DFT results

At the DFT-HSE06 level, Pb2YNbO6 (C2/m) (keeping the Pb2LaNbO6 lattice) shows a calculated band gap of 3.7 eV.
At the DFT (LDA) level, Ag2CdZn3Ga2S8 (P1) (6 GPa) shows a m_e* of 0.16 m₀.
According to MS2, MgZnS2 (Pmc21) (under uniaxial strain of -2.4% in the [010] direction) has a hole conductivity effective mass (directional harmonic mean) of 0.690 m₀.
At the DFT-PBEsol level, PdPt3Ga8 (Pm-3m) shows an optical reflectance for 589 nm light of 60.07 %, a k (589 nm) of 2.645 and a k (193 nm) of 1.742.
At the DFT-r2SCAN level, Ta5Cr2 (C2/m) shows a calculated band gap of 0.0 eV.
At the DFT-HSE06 level, NaSnTe2 (I4/mcm) shows a calculated band gap of 0.0 eV.
At the DFT-r2SCAN level, Cu12Ga3Ge (Fmm2) ((100)-plane biaxial strain: +1%) shows an a-axis length of 8.310 angstrom, a b lattice parameter of 10.46 angstrom, a c of 9.103 angstrom, a calculated density of 8.763 g/cm3, an average nearest-neighbor distance of 2.561 angstrom and a minimum first-shell distance around Ga of 2.557 angstrom.
According to PBEsol+U, Ta2IrO6 (P-3m1) (on the lattice of Ru2IrO6) has a calculated band gap of 0.0 eV.
According to MACE-MPA-0 (machine-learned potential), Mn2SnGe (I4mm) ((001)-plane biaxial strain: +1%) has a volume per atom of 17 Å³/atom.
According to DFT-HSE06, ScAlO3 (R-3) has a calculated band gap of 6.5 eV.
At the r²SCAN+D3(BJ) level, MgTe (R-3m) shows a m_e* of 0.38 m₀.
According to DFT-r2SCAN, HfTi2N3 (C2/m) ((010)-plane biaxial strain: +1%, cell clamped out of plane) has a calculated band gap of 0.0 eV.
According to DFT-PBEsol, NaLuTe2 (P63/mmc) has a lowest zone-center optical phonon frequency (negative if imaginary) of 17.84 1/cm, a ⟨ε_∞⟩ of 7.831 and a direction-averaged n(0) of 2.798.
At the DFT-r2SCAN level, Co5Ni (Cmmm) (under uniaxial strain of -0.8% in the [100] direction) shows a calculated band gap of 0.0 eV.
According to DFT-r2SCAN, Hf2VIn (P4/mmm) ((001)-plane biaxial strain: +1%, cell clamped out of plane) has an optical reflectance for 589 nm light of 48.07 %, an index of refraction at 589 nm of 4.044, a k (589 nm) of 2.389, an index of refraction at 193 nm of 1.128 and a k (193 nm) of 2.002.
At the SevenNet-0 (machine-learned potential) level, Pb2ZrTiO6 (P4/mmm) shows an enthalpy of formation of -2.4 eV atom⁻¹.
At the BEEF-vdW level, Sn4WSe10 (R3m) (remark: doubtful: it includes the strain energy of another functional's geometry) shows an enthalpy of formation of -0.1 eV atom⁻¹.
According to DD-r²SCANH, BiSbO4 (Cmmm) has a strong-absorption onset (α = 10 μm⁻¹) of 3.562 eV, an optical reflectance for 589 nm light of 15.69 %, an index of refraction at 589 nm of 2.312, a k (589 nm) of 0.000, an index of refraction at 193 nm of 2.157 and a k (193 nm) of 0.784.
According to DFT-r2SCAN, Ge7C (P-43m) (+1.6% biaxial strain in the (111) plane) has an a-axis length of 5.455 angstrom, a calculated density of 5.325 g/cm3, an average nearest-neighbor distance of 2.244 angstrom, a minimum first-shell distance around Ge of 2.116 angstrom, a d_max from Ge to its first coordination shell of 2.455 angstrom and a strain perpendicular to the (111) plane of -0.624 %.
At the DFT-PBEsol level, Al4B2N4AsP (Cm) shows a hole conductivity effective mass (directional harmonic mean) of 0.394 m₀, a Voigt–Reuss–Hill shear modulus of 98.68 GPa, a polycrystalline Young's modulus (Hill) of 249.2 GPa, an isotropic Poisson ratio (VRH) of 0.263 and an estimated Vickers hardness (empirical correlation) of 14.90 GPa.
According to DFT-HSE06, Ti5Co2 (C2/c) (10 GPa) (remark: doubtful: the cell's symmetry or starting geometry may have kept it from a lower structure) has a volume per atom of 14 Å³/atom.
At the MACE-MPA-0 (machine-learned potential) level, Ag2HgSiS3Se (Cm) shows a volume per atom of 24 Å³/atom.
According to SCAN, Bi2GeN2O2 (P-3m1) has a volume per atom of 17 Å³/atom.
At the SOGGA11 level, Sr2Au6Sn (C2/m) (remark: doubtful: it relaxed to a cell whose proportions differ from the given one's by over 8%) shows a DOS within ~0.2 eV of E_F of 0.361 states/eV per atom.